InGaZnO₄ with an amorphous structure, O atom (bonded to 1 In and 2 Ga; 3.05 Å from the defect) at an O vacancy holding two H (charge 0; as two H on metals; the missing O was bonded to 2 In and 1 Zn; nearest metals In at 2.0 Å, In at 2.4 Å, Zn at 3.2 Å, Ga at 3.3 Å and Ga at 3.6 Å) by LAK on r²SCAN geometries (remark: such values missed their lab check; a learned potential made the glass) → ¹⁷O C_Q 5.48 MHz